Calculated properties

| Formula | Space group | System | Theory | Remark | Surface energy σ [J m-2] |
|---|---|---|---|---|---|
| Ag3AuSe2 | I4132 | (110) surface, another cut | r²SCAN | may be polar | 0.46 |
| (10-11) Li2PtSi3 surface | P63/mmc | - | r²SCAN | - | 1.15 |
| RbKAs | R-3m | (0001) surface | r²SCAN | - | 0.16 |
| (113) CaHgO2 surface | Cmcm | - | r²SCAN | may be polar | 0.71 |
| (11-2) SrAcGaTiO6 surface | P21/m | - | r²SCAN | - | 1.30 |
| (10-12) Ca2Mo3O8 surface | P63mc | - | r²SCAN | may be polar | 1.25 |
| (101) Hf3Ti7O20 surface | P21/c | - | r²SCAN | - | 1.19 |
| (10-10) Pb4HfS6 surface | R-3c | - | r²SCAN+rVV10 | - | 0.41 |
| TiTaO4 | Pmc21 | (010) surface | GGA-PBEsol | - | 0.46 |
| HfSnGeS4 | Pnma | (001) surface | r²SCAN+rVV10 | - | 0.34 |
| (001) TaMo3 surface | Imma | - | r²SCAN | - | 3.03 |
| (101) LiMn2B7 surface | Pm | no spin | r²SCAN | - | 1.51 |
| Cs2KBiF6 | Fm-3m | (100) surface | r²SCAN+rVV10 | - | 0.28 |
| Re2IrAl2 | I4/mmm | (105) surface | GGA-PBEsol | - | 2.69 |
| (150) BaSn4 surface | Cmcm | - | r²SCAN | - | 0.36 |
| (11-20) NaLaFe6Pt2Sb24 surface | R-3 | no spin | r²SCAN | may be polar | 1.00 |